Calculated properties

MACE-MPA-0+D3(BJ) (machine-learned potential) predicts that the (11-20) surface of trigonal In2GaP3 (space group P3m1) (10.1-Å-thick slab) has an E_surf of 0.78 J/m2.

PET-OMat-S+D3(BJ) (machine-learned potential) predicts that the (11-20) surface of lithium niobate-type ZnGeO3 (7.6-Å-thick slab) has an E_surf of 1.30 J/m2.

WC gives the (100) surface of orthorhombic ScVSi2 (space group Pmn2_1) (5.4-Å-thick slab) (remark: doubtful: it includes the strain energy of another functional's geometry) an E_surf of 1.90 J/m2.

PBE gives the (111) surface of L12 TaCo3 (4.1-Å-thick slab) (remark: doubtful: it includes the strain energy of another functional's geometry) an E_surf of 2.65 J/m2.

r2SCAN+rVV10 gives the (010) surface of orthorhombic TaWMo2Si8 (space group Cmm2) (11.8-Å-thick slab) (remark: doubtful: it includes the strain energy of another functional's geometry) an E_surf of 2.63 J/m2.

PBEsol gives the (010) surface of CuInSeS (space group Cc) (8.0 Å film) an E_surf of 0.44 J/m2.

PET-MAD-S 1.6 (machine-learned potential) predicts that the (010) surface of monoclinic W2MoGeSi5 (space group Cm) (9.1-Å-thick slab) has an E_surf of 2.07 J/m2.

r²SCAN gives the (0001) surface of D019 Ti3In (space group P6_3/mmc) (7.1-Å-thick slab) (remark: doubtful: it includes the strain energy of another functional's geometry) an E_surf of 1.91 J/m2.

PBEsol predicts that the (110) surface of cubic BSb (space group F-43m) (5.5-Å-thick slab) has an E_surf of 1.40 J/m2.

rSCAN gives the (001) surface of orthorhombic WMo2Si6 (space group C222) (6.6-Å-thick slab) (remark: doubtful: it includes the strain energy of another functional's geometry) an E_surf of 2.05 J/m2.

LDA gives the (001) surface of monoclinic Cu2Ni3Sn2 (space group C2/m) (14.5-Å-thick slab) (remark: doubtful: it includes the strain energy of another functional's geometry) an E_surf of 1.61 J/m2.

PBEsol gives the (11-20) surface of rhombohedral KYF4 (space group R-3m) (10.1-Å-thick slab) an E_surf of 0.44 J/m2.